First-principles data

When K$_{2}$CrOCl$_{5}$ (#8) is calculated with HSE06, the average K-site bond length (4 nearest neighbors) is 3.146 angstrom.

We ran HSE06 on K$_{2}$CdSnS$_{3}$Se (#8) and found that its average K-site bond length (4 nearest neighbors) is 3.218 angstrom.